Q: What does DFT-LDA give for KPbIrH6 (P3m1) (remark: doubtful)?
A: The hole effective mass (harmonic mean over directions) is 1.031 m₀.

Q: What does LDA (VWN) give for TiV<sub>3</sub>C<sub>4</sub> (No. 65)?
A: The DOS within ~0.2 eV of E<sub>F</sub> is 0.504 states/eV per atom.